Computed values

| Compound | Symmetry | experiment | Method | Result |
|---|---|---|---|---|
| HfMnCo4 | F-43m | - | r²SCAN | density 10.12 g/cm³; energy above competing phases -24 meV/atom; cohesive energy 5.01 eV/atom; states at Fermi level 1.07 per eV per atom |
| Hf₃LiSi₃ | C2/m, monoclinic | - | r²SCAN | density 9.12 g/cm³; energy above competing phases 66 meV/atom; cohesive energy 5.63 eV/atom; states at Fermi level 0.40 per eV per atom |
| PbCs₂O₃ | Cmcm, orthorhombic | - | r²SCAN | density 6.37 g/cm³; energy above competing phases -59 meV/atom; cohesive energy 3.47 eV/atom |
| Ta₂CoZn₂O₈ | C2/c, monoclinic | - | r²SCAN | density 7.08 g/cm³; energy above competing phases 17 meV/atom; cohesive energy 5.88 eV/atom |
| V₃MgO₇ | Pnma, orthorhombic | - | r²SCAN+U | density 3.65 g/cm³; energy above competing phases 30 meV/atom |
| Rb₂GeS₃ | C2/m, monoclinic | - | r²SCAN | density 3.03 g/cm³; energy above competing phases -29 meV/atom; cohesive energy 3.49 eV/atom |
| MoMgF₆ | R-3, rhombohedral | - | r²SCAN+U | density 3.67 g/cm³; energy above competing phases -35 meV/atom |
| LaN₂ | C2/c, monoclinic | - | r²SCAN | density 6.31 g/cm³; energy above competing phases -21 meV/atom; cohesive energy 5.55 eV/atom; states at Fermi level 0.50 per eV per atom |
| indium fluoride | R-3c, rhombohedral | density = 4.39 g/cm³ (hexagonal, 298 K), cohesive energy = 4.31 eV per atom (heats of formation) | r²SCAN | density 4.83 g/cm³; energy above competing phases -919 meV/atom; cohesive energy 4.06 eV/atom |
| InCu₄Mn | P6₃mc, hexagonal | - | r²SCAN | density 8.55 g/cm³; energy above competing phases -11 meV/atom; cohesive energy 3.60 eV/atom; states at Fermi level 0.27 per eV per atom |
| ordered CdSnAs₀.₅P₁.₅ | C2, monoclinic | - | r²SCAN | density 4.99 g/cm³; energy above competing phases 2 meV/atom; cohesive energy 2.89 eV/atom |
| dolomite-type MgSnB₂O₆ | - | - | r²SCAN | density 4.51 g/cm³; energy above competing phases -22 meV/atom; cohesive energy 5.95 eV/atom |